Computed values

According to GGA-PBE, MoSiC2 (space group P63mc) has a density of states within about 0.4 eV of the Fermi level of 0.447 states/eV per atom.
At the LDA level, a freestanding sheet of Mo1 S4 Ta1 shows a density of states within about 0.4 eV of the Fermi level of 0.489 states/eV per atom.
According to LDA, Al2 Cu1 (space group P-3m1) has a density of states within about 0.4 eV of the Fermi level of 0.256 states/eV per atom.
At the GGA-PBE level, a Mn atom occupying a Li lattice site in Ga4 Li1 Ru1 (space group P4/mmm) (1 in 4) shows a density of states within about 0.4 eV of the Fermi level of 0.370 states/eV per atom, a spin polarisation near the Fermi level of 4.99 %, a net spin moment of the cell of 1.953 μB and a largest spin moment on one atom of 2.133 μB.
At the GGA-PBEsol level, a P atom occupying a C lattice site in C1 Hf1 (space group I4/mmm) (under +1% of biaxial strain in the (001) plane, 25% P) shows a density of states within about 0.4 eV of the Fermi level of 0.204 states/eV per atom.
According to GGA-PBEsol, Sb substituting for Sn (next to 4 Si) in Sn2Ge3Si7 (space group P3m1) (1 in 6) has a density of states within about 0.4 eV of the Fermi level of 0.203 states/eV per atom.
At the GGA-PBE level, C2 N2 Ta1 V1 Zr2 (space group Pm) shows a density of states within about 0.4 eV of the Fermi level of 0.622 states/eV per atom, a spin polarisation near the Fermi level of 3.38 % and a largest spin moment on one atom of 0.354 μB.
According to GGA-PBE, a Cu atom occupying a Co lattice site in Co1 Fe2 Ni1 (space group P4/mmm) (12.5% Cu) has a density of states within about 0.4 eV of the Fermi level of 1.089 states/eV per atom, a spin polarisation near the Fermi level of -71.40 %, a net spin moment of the cell of 61.55 μB and a largest spin moment on one atom of 2.755 μB.